First-principles data

- ScInW2O8 in P-3m1: HSE unit cell dimension a 5.843 Å, cell length c 7.572 Å